Computed values

BaAu2Sn [R-3m, rhombohedral]
functional: r2SCAN
density of states within about 0.2 eV of the Fermi level: 0.386 states/eV per atom
mean Fermi velocity: 8.046 10⁵ m/s
Drude plasma energy (mean over directions): 5.247 eV
Drude plasma energy (in the basal plane): 6.326 eV
resistivity times mean free path, ρλ (mean over directions): 17.14 10⁻¹⁶ Ω m²
resistivity times mean free path, ρλ (in the basal plane): 11.94 10⁻¹⁶ Ω m²

CoS (cobaltous sulfide) [F-43m, cubic]
functional: OFR2
density of states within about 0.2 eV of the Fermi level: 1.104 states/eV per atom
mean Fermi velocity: 4.419 10⁵ m/s

HfCu2Zn [Fm-3m, cubic]
functional: WC
density of states within about 0.2 eV of the Fermi level: 0.318 states/eV per atom
mean Fermi velocity: 6.165 10⁵ m/s
elastic constant C11: 194.0 GPa
elastic constant C12: 132.4 GPa

HfAuLi2 [F-43m, cubic]
functional: vdW-DF3-opt2
density of states within about 0.2 eV of the Fermi level: 1.218 states/eV per atom
mean Fermi velocity: 1.444 10⁵ m/s

PbSiP2 [I-42d, tetragonal], fixed CdSiP2 cell
functional: PBEsol
density of states within about 0.2 eV of the Fermi level: 0.302 states/eV per atom

LaTaSi [P4/nmm], on the lattice of LaZrSi
functional: PBEsol
density of states within about 0.2 eV of the Fermi level: 0.877 states/eV per atom
Drude plasma energy (mean over directions): 2.666 eV
Drude plasma energy (in the basal plane): 2.910 eV
Drude plasma energy (along c): 2.096 eV
resistivity times mean free path, ρλ (mean over directions): 23.27 10⁻¹⁶ Ω m²
resistivity times mean free path, ρλ (in the basal plane): 20.02 10⁻¹⁶ Ω m²

Rh5Zn [Cmmm, orthorhombic]
functional: PBEsol
density of states within about 0.2 eV of the Fermi level: 1.310 states/eV per atom
shear modulus (Hill average): 115.6 GPa
Young's modulus (Hill average): 301.4 GPa
Poisson's ratio (Hill average): 0.303
longitudinal speed of sound in a polycrystal: 5.866 km/s
transverse speed of sound in a polycrystal: 3.118 km/s

RuPdAs [F-43m, cubic]
functional: PBEsol+SOC
density of states within about 0.2 eV of the Fermi level: 0.474 states/eV per atom

Mo8NbW [P-1, triclinic], fixed Mo8CrW cell
functional: rev-vdW-DF2
density of states within about 0.2 eV of the Fermi level: 0.539 states/eV per atom

Cd3Ga2 [P-3m1, trigonal], fixed Ag3Ga2 cell
functional: HSE06
remark: doubtful
density of states within about 0.2 eV of the Fermi level: 0.317 states/eV per atom

bcc elemental potassium, (001) biaxial strain, ε∥ = +2%, ε⊥ = 0
functional: LDA
density of states within about 0.2 eV of the Fermi level: 0.666 states/eV per atom
mean Fermi velocity: 8.733 10⁵ m/s
Drude plasma energy (mean over directions): 4.662 eV
Drude plasma energy (in the basal plane): 4.661 eV
Drude plasma energy (along c): 4.665 eV
resistivity times mean free path, ρλ (mean over directions): 19.62 10⁻¹⁶ Ω m²
measured: unstrained K (Im-3m): plasma energy = 3.9 eV, plasma energy = 3.84 eV (300 K, extrapolated from infrared, Drude fit from infrared); unstrained K (bcc, Im-3m): plasma energy = 3.72 eV (optical)

CGeSi6 [Amm2, orthorhombic]
functional: MS2
density of states within about 0.2 eV of the Fermi level: 0.049 states/eV per atom

ErSeF [P4/nmm], on the lattice of ErSF
functional: HSE06
density of states within about 0.2 eV of the Fermi level: 1.116 states/eV per atom
spin polarisation near the Fermi level: -91.64 %
largest spin moment on one atom: 2.781 μB

Y2IrRh [Fm-3m, cubic]
functional: rMS-RPBEl
density of states within about 0.2 eV of the Fermi level: 0.415 states/eV per atom
mean Fermi velocity: 4.726 10⁵ m/s

CoFeB2 [Amm2, orthorhombic]
functional: HSE06
density of states within about 0.2 eV of the Fermi level: 0.209 states/eV per atom
spin polarisation near the Fermi level: -16.44 %
largest spin moment on one atom: 2.511 μB

NaCl-type indium monoarsenide
functional: PBEsol
density of states within about 0.2 eV of the Fermi level: 0.565 states/eV per atom
mean Fermi velocity: 8.489 10⁵ m/s